{"compound": "V_O near the SiO₂/polar-face 4H-SiC interface (model 3)", "system": "1.1 Å into the amorphous SiO2 from interface 1, the Si face, (0001), of 4H-SiC against SiO2, at a site bonded to 2 Si", "method": "HSE06", "remark": "one site in one model; this method missed its lab check", "A_iso(29Si) of the atom with the highest spin population, q = +1 [MHz]": -1120.9}
{"compound": "silicon monovacancy near the interface of Si₂N₂O with the (001) face of silicon", "system": "3.5 Å into the Si from interface 2, at a site bonded to 4 Si", "method": "HSE06", "remark": "one site in one model; the carrier is trapped on other atoms nearby; this method missed its lab check", "A_iso(29Si) of the atom with the highest spin population, q = -1 [MHz]": -416.4}